DFT results

When the cleavage of the Si–O bond by aqueous OH⁻ in the Si(OH)3-OSi(OH)3 cluster model of SiO2 (3 additional explicit H₂O, etchant at 1 mol L⁻¹, associative reaction path) is calculated with B3LYP-D4/C-PCM (remark: this method missed its lab check), the free energy rise between the two structures that determine the ωB97M-V barrier (25 °C) is 66.9 kJ/mol.

We ran B3LYP-D4/C-PCM on the aqueous cleavage of the Ge-H bond of GeF3-H by HF2⁻ (3 further explicit waters, etchant at 1 mol/L, associative path) (remark: this method missed its lab check; ωB97M-V's barriers for Ge and SiGe are far above those from measured etch rates) and found that its free energy rise between the two structures that determine the ωB97M-V barrier (25 °C) is 76.9 kJ/mol.